DFT results

Within r²SCAN+rVV10, a C atom (bonded to 3 H and Al; C-Al 2.01 Å; one of 2 alike) of intact adsorbed AlMe3 on β-Si3N4(10-10) with 4.5 NH2 and 4.5 NH per nm² (coverage 0.76 per nm²) is found to have a C-H bond distance of 1.10 Å and a perpendicular height above the outermost heavy atom of the adsorbate-free substrate of 1.0 Å.

A C atom (in C2H5OSb; bonded to 3 H and C) of the adsorbed product of the step O-H* + O-Sb(OEt)2* → (O)2Sb(OEt)* + EtOH (earlier: Sb(OEt)3 binds at O-H and loses OEt as EtOH) on amorphous SiO2 with 4.1 OH per nm² (coverage 0.69 per nm²) was studied in r²SCAN+rVV10 (remark: one small patch, and a learned potential made the glass; the surface is metastable, as it has a lower form; the product may have lower forms), where its C-H bond distance equals 1.09 Å, its internuclear distance of the carbon-carbon bond equals 1.51 Å and its perpendicular height above the outermost heavy atom of the adsorbate-free substrate equals 2.8 Å.

A C atom (in a molecule with no bond to the surface; bonded to 3 H and C; one of 2 alike) of intact adsorbed 3-hexyne on hydroxylated α-Al2O3(0001) surface with 15.3 bridging OH groups per nm² (coverage 0.73 per nm²) was studied in r²SCAN+rVV10, where its C-H bond distance equals 1.09 Å, its internuclear distance of the carbon-carbon bond equals 1.53 Å and its perpendicular height above the outermost heavy atom of the adsorbate-free substrate equals 3.1 Å.

Within r²SCAN+rVV10, a C atom (in C9H21O3Ti; bonded to 3 H and C; one of 6 alike) of the adsorbed product of the step O-H* + Ti(OiPr)4 → O-Ti(OiPr)3* + iPrOH on ZnO(0001) (wurtzite, hydroxylated, 5.6 bridging OH/nm²) (coverage 0.92 per nm²) (remark: the slab has an unscreened polarization field; the product may have lower forms) is found to have a C-H bond distance of 1.09 Å, an internuclear distance of the carbon-carbon bond of 1.52 Å and a perpendicular height above the outermost heavy atom of the adsorbate-free substrate of 3.3 Å.

Within r²SCAN+rVV10, a C atom (bonded to H, 2 C and Co, and to Ir of the surface) of intact adsorbed CoCp2 on bare Ir(111) surface (coverage 0.98 per nm²) (remark: partly dissociated, with a bond stretched by over 18%; may be in another magnetic state) is found to have a C-H bond distance of 1.09 Å, a minimum bond distance r_min(C–C) of 1.44 Å, a longest C–C bond length of 1.45 Å, a C-Co bond distance of 2.22 Å, a C(adsorbate)-Ir(surface) bond distance of 2.48 Å and a perpendicular height above the outermost heavy atom of the adsorbate-free substrate of 2.5 Å.

Within r²SCAN+rVV10, a C atom (bonded to 3 H and C) of intact adsorbed EtOH on clean anatase TiO2(101) (coverage 0.86 per nm²) is found to have a C-H bond distance of 1.09 Å, an internuclear distance of the carbon-carbon bond of 1.51 Å and a perpendicular height above the outermost heavy atom of the adsorbate-free substrate of 2.6 Å.

A C atom (bonded to H, 2 C and Hf; one of 5 alike) of intact adsorbed HfCp(NMe2)3 on HfO2(-111) (monoclinic, fluorinated, F coverage 18.3 nm⁻²) (coverage 0.76 per nm²) was studied in r²SCAN+rVV10 (remark: the surface is metastable, as it has a lower form; a bond of the surface opens), where its C-H bond distance equals 1.08 Å, its internuclear distance of the carbon-carbon bond equals 1.41 Å, its C-Hf bond distance equals 2.58 Å and its perpendicular height above the outermost heavy atom of the adsorbate-free substrate equals 2.1 Å.

Within r²SCAN+rVV10, a C atom (in CH3O; bonded to 3 H and O) of reacted SiMe3(OMe) (split into C3H9Si (on N) and CH3O (on Ta)) on distorted form of the adsorbate-free c-TaN(100) surface (coverage 0.65 per nm²) (remark: the thin slab distorts; the surface is metastable, as it has a lower form; other products may be lower) is found to have a C-H bond distance of 1.10 Å, a C-O bond distance of 1.39 Å and a perpendicular height above the outermost heavy atom of the adsorbate-free substrate of 2.3 Å.

A C atom (bonded to H and 2 C, and to Cu of the surface) of intact adsorbed acetylacetone (enol) on bare Cu(100) (coverage 0.99 per nm²) was studied in r²SCAN+rVV10, where its C-H bond distance equals 1.08 Å, its minimum bond distance r_min(C–C) equals 1.41 Å, its longest C–C bond length equals 1.45 Å, its C(adsorbate)-Cu(surface) bond distance equals 2.23 Å and its perpendicular height above the outermost heavy atom of the adsorbate-free substrate equals 2.2 Å.